Relaxed structures from a DFT study of Ru at the Σ3 (111)[1-10] symmetric tilt grain boundary (coherent twin) in fcc Rh

They can include metastable forms and reference structures, such as a clean host or a free molecule. Learned potentials proposed many of the starting structures, and made any amorphous part.

A bicrystal and its third vector (Rh143Ru), relaxed in r2SCAN:
144
Lattice="8.0623 4.6548 0 -8.0623 4.6548 0 0 0 26.3203" pbc="T T T"
Rh -0.668 1.171 0
Rh 2.02 1.171 0
Rh -4.699 3.499 0
Rh -2.012 3.499 0
Rh 0.676 3.499 0
Rh 3.364 3.498 0
Rh 6.05 3.498 0
Rh -3.355 5.826 0
Rh -0.668 5.826 0
Rh 2.02 5.826 0
Rh 4.707 5.826 0
Rh 0.676 8.153 0
Rh 0.676 0.395 2.199
Rh -3.355 2.723 2.198
Rh -0.667 2.723 2.199
Rh 2.02 2.723 2.198
Rh 4.707 2.723 2.199
Rh -4.699 5.05 2.2
Rh -2.012 5.05 2.2
Rh 0.676 5.05 2.199
Rh 3.364 5.05 2.199
Rh 6.051 5.05 2.199
Rh -0.667 7.378 2.198
Rh 2.02 7.378 2.199
Rh -2.012 1.947 4.384
Rh 0.676 1.946 4.384
Rh 3.363 1.947 4.385
Rh -6.044 4.274 4.386
Rh -3.356 4.274 4.385
Rh -0.667 4.274 4.387
Rh 2.02 4.274 4.384
Rh 4.707 4.275 4.387
Rh 7.394 4.274 4.384
Rh -2.012 6.601 4.385
Rh 0.675 6.601 4.384
Rh 3.363 6.602 4.384
Rh -0.668 1.171 6.581
Rh 2.02 1.172 6.581
Rh -4.698 3.499 6.581
Rh -2.012 3.499 6.581
Rh 0.674 3.5 6.578
Rh 3.363 3.498 6.581
Rh 6.051 3.498 6.581
Rh -3.355 5.826 6.583
Rh -0.669 5.827 6.581
Rh 2.02 5.826 6.581
Rh 4.707 5.824 6.578
Rh 0.678 8.155 6.578
Rh 0.677 0.396 8.777
Rh -3.355 2.721 8.771
Rh -0.667 2.724 8.777
Rh 2.018 2.725 8.771
Rh 4.708 2.723 8.78
Rh -4.697 5.052 8.78
Rh -2.012 5.052 8.78
Rh 0.676 5.051 8.777
Rh 3.364 5.051 8.777
Rh 6.051 5.051 8.777
Rh -0.665 7.38 8.771
Rh 2.021 7.379 8.777
Rh -2.012 1.95 10.962
Rh 0.678 1.947 10.963
Rh -6.048 4.272 10.961
Rh -3.355 4.286 10.98
Rh -0.663 4.273 10.961
Rh 2.021 4.274 10.962
Rh 4.707 4.281 10.961
Rh 7.393 4.274 10.963
Rh -4.69 6.598 10.98
Rh -2.02 6.598 10.979
Rh 0.674 6.602 10.962
Rh 3.364 6.604 10.963
Rh -0.667 1.172 13.16
Rh 2.03 1.172 13.16
Rh -4.694 3.508 13.16
Rh -2.016 3.508 13.16
Rh 0.678 3.499 13.16
Rh 3.369 3.491 13.16
Rh 6.046 3.491 13.16
Ru -3.355 5.827 13.16
Rh -0.677 5.827 13.16
Rh 2.02 5.827 13.16
Rh 4.708 5.829 13.16
Rh 0.675 8.154 13.16
Rh -3.354 4.286 15.34
Rh -4.689 6.598 15.34
Rh -2.02 6.598 15.34
Rh 0.679 1.948 15.357
Rh -2.011 1.95 15.357
Rh -6.046 4.273 15.359
Rh -0.662 4.273 15.36
Rh 2.022 4.275 15.357
Rh 4.708 4.282 15.359
Rh 7.394 4.275 15.358
Rh 0.675 6.603 15.357
Rh 3.365 6.605 15.358
Rh 0.677 0.396 17.543
Rh -3.355 2.721 17.549
Rh -0.668 2.724 17.543
Rh 2.017 2.725 17.549
Rh 4.708 2.723 17.54
Rh -4.698 5.051 17.54
Rh -2.012 5.051 17.54
Rh 0.676 5.051 17.543
Rh 3.364 5.05 17.543
Rh 6.051 5.051 17.543
Rh -0.665 7.38 17.549
Rh 2.02 7.379 17.543
Rh -0.667 1.172 19.739
Rh 2.021 1.173 19.739
Rh -4.697 3.5 19.739
Rh -2.012 3.5 19.739
Rh 0.675 3.501 19.742
Rh 3.364 3.499 19.739
Rh 6.051 3.499 19.739
Rh -3.355 5.827 19.737
Rh -0.668 5.827 19.739
Rh 2.02 5.827 19.739
Rh 4.708 5.825 19.742
Rh 0.678 8.155 19.742
Rh -2.011 1.948 21.936
Rh 0.677 1.948 21.936
Rh 3.364 1.948 21.935
Rh -6.043 4.275 21.933
Rh -3.355 4.276 21.935
Rh -0.666 4.275 21.933
Rh 2.021 4.275 21.936
Rh 4.708 4.276 21.933
Rh 7.395 4.275 21.936
Rh -2.011 6.603 21.934
Rh 0.676 6.603 21.936
Rh 3.364 6.603 21.936
Rh 0.676 0.395 24.121
Rh -3.355 2.723 24.122
Rh -0.668 2.723 24.121
Rh 2.02 2.723 24.122
Rh 4.707 2.723 24.12
Rh -4.699 5.051 24.12
Rh -2.012 5.051 24.12
Rh 0.676 5.05 24.121
Rh 3.363 5.05 24.121
Rh 6.051 5.05 24.121
Rh -0.668 7.378 24.122
Rh 2.019 7.378 24.121

A bicrystal and its third vector (Rh59Ru), relaxed in r2SCAN:
60
Lattice="4.0312 2.3274 0 -5.3749 4.6548 0.0001 0.0001 0.0004 26.3196" pbc="T T T"
Rh -0.667 1.169 0
Rh 2.021 1.169 0.001
Rh -2.011 3.496 0
Rh 0.676 3.497 0
Rh -0.667 5.824 0
Rh 0.676 0.393 2.201
Rh -0.668 2.72 2.2
Rh 2.02 2.72 2.201
Rh -2.012 5.048 2.201
Rh 0.676 5.048 2.2
Rh -2.012 1.944 4.385
Rh 0.675 1.944 4.388
Rh 3.362 1.944 4.388
Rh -3.356 4.271 4.388
Rh -0.668 4.272 4.385
Rh -0.67 1.168 6.584
Rh 2.019 1.168 6.581
Rh -2.015 3.497 6.58
Rh 0.674 3.493 6.58
Rh -0.67 5.822 6.585
Rh 0.675 0.393 8.778
Rh -0.674 2.72 8.773
Rh 2.016 2.718 8.782
Rh -2.015 5.046 8.782
Rh 0.672 5.043 8.774
Rh -2.013 1.949 10.962
Rh 0.678 1.937 10.982
Rh 3.346 1.934 10.979
Rh -3.361 4.278 10.982
Rh -0.665 4.268 10.962
Rh -0.667 1.154 13.16
Ru 2.013 1.165 13.16
Rh -2.017 3.495 13.16
Rh 0.672 3.492 13.16
Rh -0.68 5.832 13.16
Rh 0.678 1.937 15.337
Rh 3.345 1.934 15.341
Rh -3.361 4.278 15.338
Rh -2.014 1.949 15.358
Rh -0.665 4.268 15.358
Rh 0.675 0.393 17.542
Rh -0.674 2.72 17.547
Rh 2.016 2.718 17.538
Rh -2.016 5.046 17.538
Rh 0.672 5.043 17.547
Rh -0.67 1.167 19.736
Rh 2.019 1.168 19.739
Rh -2.016 3.497 19.74
Rh 0.674 3.493 19.74
Rh -0.67 5.822 19.736
Rh -2.012 1.944 21.935
Rh 0.675 1.945 21.932
Rh 3.362 1.944 21.932
Rh -3.356 4.271 21.932
Rh -0.668 4.272 21.935
Rh 0.676 0.393 24.12
Rh -0.668 2.721 24.12
Rh 2.02 2.72 24.12
Rh -2.012 5.048 24.12
Rh 0.676 5.048 24.12

A bicrystal and its third vector (Rh35Ru), relaxed in r2SCAN:
36
Lattice="4.0312 2.3274 0 -4.0312 2.3274 0 -0.0002 0.0001 26.3112" pbc="T T T"
Rh -0.671 1.167 0.001
Rh 2.016 1.169 0
Rh 0.673 3.495 0
Rh 0.673 0.392 2.2
Rh -0.67 2.72 2.2
Rh 2.016 2.72 2.2
Rh -2.015 1.945 4.386
Rh 0.673 1.946 4.386
Rh 3.361 1.944 4.386
Rh -0.671 1.169 6.584
Rh 2.017 1.17 6.584
Rh 0.673 3.497 6.575
Rh 0.674 0.391 8.776
Rh -0.667 2.724 8.776
Rh 2.014 2.724 8.776
Rh -2.026 1.94 10.978
Rh 0.674 1.963 10.978
Rh -0.656 4.267 10.978
Rh -0.669 1.172 13.156
Rh 2.018 1.173 13.156
Ru 0.675 3.5 13.156
Rh -2.027 1.94 15.334
Rh 0.674 1.962 15.335
Rh -0.657 4.268 15.334
Rh 0.673 0.391 17.536
Rh -0.668 2.724 17.536
Rh 2.014 2.725 17.535
Rh -0.671 1.17 19.728
Rh 2.016 1.17 19.728
Rh 0.672 3.497 19.737
Rh -2.016 1.945 21.926
Rh 0.672 1.946 21.926
Rh 3.361 1.944 21.926
Rh 0.672 0.392 24.112
Rh -0.671 2.721 24.113
Rh 2.015 2.72 24.112
